LDA gives a neutral Ni vacancy (site 2 of 3) in PdNi3N (space group C2/m) (30-atom cell) a DOS near EF (about ±0.4 eV) of 1.225 states/eV per atom.
LDA predicts that In3GaBi4 (space group P-43m) has a DOS near EF (about ±0.4 eV) of 0.469 states/eV per atom.
r²SCAN predicts that Pd substituting for Ge in Cr3Ge (space group Pm-3n) (12.5% Pd) has a DOS near EF (about ±0.4 eV) of 0.735 states/eV per atom.
r2SCAN+rVV10 predicts that a neutral strontium interstitial in SrFeCr₂O₈ (space group #164) (36-atom supercell) (remark: doubtful) has a DOS near EF (about ±0.4 eV) of 0.284 states/eV per atom, an electron spin polarization in an energy window around EF of -99.65 %, a total spin moment ms of the cell of 10 μB and a highest spin moment of any atom of 3.738 μB.
r²SCAN gives Bi substituting for Ge in Ta3GeN (space group Cmcm) (1 in 6) a DOS near EF (about ±0.4 eV) of 0.405 states/eV per atom.
PBEsol+SOC gives chlorine substituting for sulfur (next to 2 Cu and 2 Fe) in CuFe₂S₃ (space group #62) (1 in every 12 substituted) (remark: doubtful: the run may have ended in a false, metastable or unconverged electronic or spin state) a DOS near EF (about ±0.4 eV) of 0.716 states/eV per atom.
HISS predicts that neutral antisite yttrium on the zinc sublattice in LaYRu₂Zn (space group #44) (30-atom supercell) has a DOS near EF (about ±0.4 eV) of 0.406 states/eV per atom.
r²SCAN gives a neutral Ge-on-Sn antisite (site 1 of 2) in Ge2Si5C5Sn2 (space group R3m) (42-atom cell) a DOS near EF (about ±0.4 eV) of 0.122 states/eV per atom.
r2SCAN-L gives CrCoAl5 (space group P4/mmm) a DOS near EF (about ±0.4 eV) of 0.426 states/eV per atom, an electron spin polarization in an energy window around EF of 10.69 % and a highest spin moment of any atom of 2.835 μB.
HISS predicts that a neutral Mo vacancy (next to 6 Mo and 2 Ti) in TiMo3 (space group Cmmm) (36-atom cell) has a DOS near EF (about ±0.4 eV) of 0.651 states/eV per atom.
GGA-PBEsol gives a neutral nitrogen-site vacancy (next to 5 Ta) in Ta₂MoN₃ (space group #26) (24-atom supercell) a DOS near EF (about ±0.4 eV) of 0.500 states/eV per atom.
vdW-DF predicts that bismuth substituting for tin in La₆Sn₂NO (space group #225) (1 in every 8 substituted) has a DOS near EF (about ±0.4 eV) of 0.837 states/eV per atom.
GGA-PBEsol gives a neutral aluminum-site vacancy (9-fold site) in CaAu₃Al₇ (space group #167) (44-atom supercell) a DOS near EF (about ±0.4 eV) of 0.381 states/eV per atom.
r2SCAN+SOC predicts that neutral hydrogen in an interstitial position in ordered Ga₀.₅Al₀.₅Bi (space group #160) (28-atom supercell) has a DOS near EF (about ±0.4 eV) of 0.138 states/eV per atom.
r²SCAN gives neutral antisite magnesium on the silver sublattice in BaMg₆Ag₂ (space group #123) (36-atom supercell) a DOS near EF (about ±0.4 eV) of 0.479 states/eV per atom.
r²SCAN predicts that platinum substituting for nickel in half-Heusler TiNiSb (1 in every 8 substituted) has a DOS near EF (about ±0.4 eV) of 1.137 states/eV per atom.